Calculated properties

Q: What does HSEsol give for ordered Sc₀.₅In₀.₅N(010) in #12 (8.0 Å slab)?
A: The calculated smallest direct gap is 0.622 eV.

Task: estimate the optB88-vdW result for a 2D slab of AlB₃P₄ in #12 (number of layers: 1).
Answer: calculated smallest direct gap 0.641 eV

Q: What does rSCAN give for a neutral Te vacancy (VTe) in ordered HgSe₀.₅Te₀.₅ in #160 (28-atom host supercell, chemical potentials taken from the elemental phases) (remark: doubtful: it includes the strain energy of another functional's geometry)?
A: The formation energy is 1.15 eV.

Task: estimate the DFT-PBE result for the (010) surface of RuGeO4 in Cmmm (9.5 Å film).
Answer: work function 6.25 eV

Measurements on InP (F-43m) find a surface energy of 0.86 J/m² (single crystal, (110) face, indentation bend fracture).
Task: estimate the Vashishta (force field) result for the (11-20) surface of wurtzite InP in P63mc (8.4 Å film).
Answer: surface energy 0.52 J/m2

Q: What does DFT (r2SCAN) give for a neutral Sn self-interstitial (Snᵢ) in ordered Ge₀.₇₅Sn₀.₂₅ in #156 (supercell size: 32 atoms, chemical potential limit: Ge-rich) (remark: doubtful: it includes the strain energy of another functional's geometry)?
A: The formation energy is 1.15 eV.

Task: estimate the MACE-MPA-0 (machine-learned potential) result for Ta₃ZrNb₂N₃ in #8.
Answer: bulk modulus 261 GPa

Measurements on ZrO2 (phase not stated) find a formation enthalpy of -1097 kJ/mol (298 K).
Q: What does DFT-PBE give for rutile-type ZrO2 in P42/mnm?
A: The formation energy is -3.42 eV/atom.